We ran optB88-vdW on rev-vdW-DF2 geometries on an ordered monolayer of the carboxylic acid C7H5F9O2 (R-COOH → RCOO* + ½ H2, R = 1H,1H,2H,2H-perfluorohexyl) on clean Pt(111) single-crystal surface (remark: this kind of calculation missed its lab check) and found that its surface coverage that minimizes the energy per molecule (out of 2.5, 3 and 3.75) is 3.00 molecules/nm².
When a freestanding (001)-oriented rutile TiO2 (P42/mnm) film 10 cation layers thick ((2×2) cell, 4 HF(ads)/84 Å² on each side) is calculated with r2SCAN+rVV10 (remark: not checked against measurements), the specific surface energy (mean of both faces, relative to the crystal and free HF at 0 K) is 0.11 J/m² and the adsorption energy per HF relative to the bare film (negative if favorable) is -2.041 eV.
When the band of the Al-O stretch of OH bonded to two Al (mixed with the bend of OH bonded to two Al; 2 modes per cell) at the reacting site before the step O-H* + O-Hf(OH)3* → (O)2Hf(OH)2* + H2O (earlier: HfCl4 binds at O-H and loses Cl as HCl, then H2O replaces the grafted group's Cl with OH, releasing HCl (three times)) on hydroxylated α-Al2O3(0001), with 15.3 bridging OH per nm² (1.4 nm² cell) is calculated with r2SCAN+rVV10 (remark: not checked against measurements; less sure, as it couples to atoms that were held), the infrared intensity per cell for polarization perpendicular to the surface is 7.4 km/mol.
We ran HSE06 on r2SCAN geometries on an O atom (neighbours Ga at 1.91 Å (which has 5 O), Zn at 1.97 Å (4 O), Ga at 1.98 Å (4 O), In at 2.23 Å (6 O); 2.34 Å from the defect) at an O vacancy (charge 0; the missing O was bonded to 1 In, 2 Ga and 1 Zn; nearest metals In at 1.6 Å, Ga at 1.6 Å, Ga at 2.7 Å, Zn at 3.1 Å and Ga at 3.2 Å) in amorphous In-Ga-Zn-O (In:Ga:Zn = 3:2:1) (remark: such values missed their lab check; a learned potential made the glass; the structure isn't a minimum in HSE06; the sign means little, as η is near 1) and found that its ¹⁷O C_Q is -2.24 MHz and its quadrupolar asymmetry parameter ηQ is 0.83.
When gallium substituting for silicon adjacent to carbon on the silicon site in 4H-SiC in #186 (4H polytype, charge 0, spin 1/2, on the hexagonal site of Si and the quasi-cubic site of Si, about Cs symmetry, nucleus: C with 4 Si at 1.89 Å, 6.3 Å from the atom with the most spin, mean of 2 alike) is calculated with HSE06, the ¹³C hyperfine tensor eigenvalue with the smallest absolute value is 0.23 MHz, the intermediate-magnitude principal value of the ¹³C hyperfine tensor is 0.25 MHz, the principal ¹³C hyperfine coupling constant of largest magnitude is 9.47 MHz and the core contribution to A_iso(¹³C) is -3.44 MHz.
When an O atom (in a molecule with no bond to the surface; bonded to S; one of 2 alike) of intact adsorbed MeSO3H on TMS-functionalized α-cristobalite SiO2(101) with 2.4 O-TMS and 2.4 OH per nm² (adsorption density 0.61 nm⁻²) is calculated with r2SCAN on r2SCAN+rVV10 geometries (remark: one of several forms of this termination), the Bader charge on O in the ground state is -1.33 e, the q_Bader(O) with the core hole (hole charge included) is -0.73 e, the gain in QTAIM electron population of the adsorbate due to the core hole (exaggerates the charge transfer) is 0.08 and the range (max − min) of O 1s shifts over like atoms in the initial-state approximation is 0.24 eV.
We ran rev-vdW-DF2 on r2SCAN+rVV10 geometries on one N2 molecule in a-SiO_x with x = 1.75 (simulation cell: Si40O70) (lowest-energy interstitial site of one cell, centre 3.17 Å from the nearest pristine host atom, shortest contact with the host N···O 3.17 Å) (remark: not checked against measurements; the glass is a bond-switching model) and found that its ΔE_sol (free gas → dissolved state, negative if exothermic) is -0.28 eV.
When Ru randomly substituted for Ti in TiSi2 in #70 (defect-to-lattice-site ratio 2.9:100, corresponding to 9% of the titanium positions) is calculated with LDA on PBEsol geometries, the g(EF), electronic density of states per atom at the Fermi level is 0.32 states/(eV atom).
When a Ga atom (bonded to 5 O at 1.85 to 2.17 Å) in amorphous In-Ga-Zn-O (In:Ga:Zn = 2:1:2) (defect-free quenched configuration #5) is calculated with r2SCAN with semicore states (remark: such values missed their lab check; a learned potential made the glass), the ⁷¹Ga C_Q is -19.0 MHz.
We ran ωB97M-V/SMD//B3LYP-D4 on the Si–Cl bond-breaking reaction of Si(SiH3)3–Cl, a cluster model for Si following halogen-based etching, with OH⁻(aq) (1 further explicit water, etchant at 1 mol/L, direct path with no adduct) (remark: this method missed its lab check; rough, as its top isn't a saddle; with so few waters the barrier may be far off) and found that its effective activation Gibbs energy at 25 °C (maximum rise above the lowest preceding minimum, reactants included) is 28.5 kJ/mol, its log10 k (Eyring, per bond, k in s⁻¹, 25 °C, 1 M etchant) is 7.8 and its common logarithm of the per-bond second-order rate constant k2 in L mol⁻¹ s⁻¹ (Eyring theory, 25 °C, infinite dilution) is 7.8.
We ran PBEsol on HSE06 geometries on strontium substituting for hafnium in ordered Hf0.5Zr0.5O2 in #7 (polar orthorhombic phase, Hf and Zr in alternate (001) planes, charge -1, spin 1/2, about C1 symmetry, nucleus: O with 1 Hf at 2.08 Å, 1 O at 2.08 Å, 1 Zr at 2.10 Å and 1 Sr at 2.34 Å, with the most spin) (remark: this charge is never the stable one) and found that its ¹⁷O isotropic hyperfine coupling constant is -35.1 MHz, its anisotropic part b of the ¹⁷O hyperfine interaction (A∥ = a_iso + 2b) is -78.4 MHz, its electric quadrupole interaction constant eQV_zz/h of O-17 is -7.59 MHz and its site spin magnetisation (Voronoi-cell integration) is 0.498 electrons.
When the reaction Al(CH3CH(CH2)CH3)3* → Al(CH3CH(CH2)CH3)2* + CH3CH(CH2)CH3* on Al/Sc-terminated Al3Sc(111) precovered with 2.0 (MeCp) per nm² (in-plane cell area 2.03 nm²) is calculated with RPBE//rev-vdW-DF2 (remark: the surface itself rearranges; any barrier to entering the layer is left out), the transition-state energy relative to the gas-phase reactant is 2.03 eV.
When an H-occupied O vacancy in amorphous In-Hf oxide with In:Hf = 5:1 (charge +1, H coordinated by 2 In (1.89 Å, 2.10 Å), nearest-neighbour O of H at 2.59 Å) is calculated with r2SCAN (remark: a learned potential made the glass; this method's wavenumbers just missed their lab check), the highest harmonic wavenumber of H is 1388 cm^-1 and the net Bader charge of H is -0.50 e.
When an O atom (neighbours Ga at 1.89 Å (which has 4 O), Ga at 1.90 Å (4 O), Ga at 2.00 Å (5 O)) in amorphous gallium-zinc oxide (2:1 Ga:Zn) (defect-free quenched configuration #7) is calculated with HSE06 ΔSCF on r2SCAN geometries (remark: not checked against measurements; a learned potential made the glass), the O 1s core-level shift (CLS) from the mean O binding energy in the pristine film is 0.75 eV.
When a normal C-O bond close to the 4H-SiC(1-100)/SiO2 interface (0.4 Å into the amorphous SiO2 from interface 1, total charge 0, reaction: C-O + H2O → C-OH + H-O) is calculated with HSE06 (remark: one path at one site in one model; may include a change elsewhere in the stack; more than one step, with one saddle converged; the products have a lower arrangement; not checked against measurements), the reverse reaction barrier is 1.56 eV.
When silicon substituting for gallium adjacent to nitrogen substituting for phosphorus in 3C-GaP (net charge -1 e) is calculated with r2SCAN, the average Bader charge of 2 P atoms 2.6 Å from the defect center is -0.90 e, the Bader charge on a single P atom at 2.7 Å from the defect centre is -0.75 e, the average Bader charge of 2 Ga atoms 2.8 Å from the defect center is 1.01 e, the Bader charge on a single Ga atom at 2.9 Å from the defect centre is 0.64 e, the average Bader charge of 4 Ga atoms 4.0 Å from the defect center is 0.78 e and the average Bader charge of 2 P atoms 4.1 Å from the defect center is -0.80 e.
When one N2 molecule in amorphous Zr2Al2O7 (at one cell's lowest site, centred 1.86 Å from the nearest atom of the undisturbed glass, closest contact N to O 2.28 Å) is calculated with rev-vdW-DF2 on r2SCAN+rVV10 geometries (remark: not checked against measurements; a learned potential made the glass; for the intact gas, which may also react with the glass), the ΔE_sol (free gas → dissolved state, negative if exothermic) is 2.65 eV.
When magnesium substituting for aluminum adjacent to boron substituting for aluminum in 2H-AlN (charge +1, spin 1, about Cs symmetry, nucleus: Mg with 4 N at 1.99 to 2.35 Å, part of the defect, 2.88 Å from the atom with the most spin) is calculated with HSE06 (remark: the isotropic part lacks core polarization), the ²⁵Mg principal hyperfine coupling constant of smallest magnitude is 2.83 MHz, the magnesium-25 hyperfine interaction along the principal axis of second-strongest coupling is 5.06 MHz and the ²⁵Mg HFC principal component Aii (largest in magnitude) is 5.17 MHz.
We ran LAK on r2SCAN geometries on bulk Ge (Fd-3m) containing O_Ge defects at a site fraction of 0.781% (3.4×10²⁰ cm⁻³) (periodic array of neutral dopants, at the undoped r2SCAN lattice, site symmetry mm2, no spin-orbit coupling, conduction band edge taken at L) (remark: not checked against measurements; another form is close in energy, and other methods may prefer it; its carriers are neither clearly free nor bound) and found that its energy shift upon doping of the lowest component of the split valence band maximum is -0.132 eV, its share of the valence-band-edge spectral weight in the lowest split level is 21 %, its ΔE on doping of the 2nd-lowest split VBM level is -0.069 eV, its spectral weight w of the second-lowest-lying state split from the VB edge is 31 %, its shift on doping of the third-lowest level of the split valence band edge is -0.008 eV and its SW of the third-lowest valence-band-edge sublevel is 31 %.
When Ti(OiPr)4 adsorbed on chlorinated monoclinic HfO2(-111), with 2.3 terminal Cl and 6.9 bridging Cl per nm² (molecular adsorbate, areal density 0.57 nm⁻²) is calculated with HSE06-D3//r2SCAN+rVV10 (remark: not checked against measurements), the adsorbate binding energy Eb (more negative = stronger binding) is -1.18 eV.
When interstitial C in BN in F-43m (charge -1, 1 unpaired electron) is calculated with PBEsol (remark: from a small supercell, whose images affect the defect strongly), the C self-force constant along the softest principal axis is 12.9 eV/Å², the intermediate principal value of the onsite force-constant tensor Φii of the carbon atom is 60.5 eV/Å² and the on-site force constant of C along the stiffest direction is 77.1 eV/Å².
We ran r2SCAN with semicore states on an O atom (bonded to 1 In and 3 Zn at 1.96 to 2.19 Å) in amorphous In-Ga-Zn-O (In:Ga:Zn = 2:1:3) (defect-free quenched configuration #5) (remark: such values missed their lab check; a learned potential made the glass) and found that its ¹⁷O C_Q is -2.36 MHz.
We ran r2SCAN ΔSCF on r2SCAN+rVV10 geometries on a C atom (in C9H24NO3Si, which has no bond to the surface; bonded to 3 H and C; one of 3 alike) of reacted (3-aminopropyl)triethoxysilane (turned into C9H24NO3Si (with H from the slab, with no bond to the surface)) on Ru(0001)-(1×1)-H with H in all fcc hollows (adsorption density 0.63 nm⁻²) (remark: not checked against measurements; other products may be lower; the hole is probably overscreened in this small cell) and found that its core-level C 1s binding-energy shift (relative to C bonded to 3 H and C in gaseous APTES, after adding the adsorbate-free surface's work function) is -0.02 eV.
When an O atom (bonded to 3 Ga; 3.16 Å from the defect) at an O vacancy (charge 0; the missing O was bonded to 3 Ga; nearest metals Ga at 1.5 Å, Ga at 1.6 Å, Ga at 2.3 Å, In at 3.5 Å and Ga at 3.7 Å) in amorphous indium-gallium oxide (1:5 In:Ga) is calculated with r2SCAN (remark: not checked against measurements; a learned potential made the glass; with the core hole its sign may differ), the initial-state O 1s core-level shift (CLS) from the mean O binding energy in the defect-free film is 0.16 eV and the change in the atom's initial-state O 1s binding energy on introducing the defect is -0.17 eV.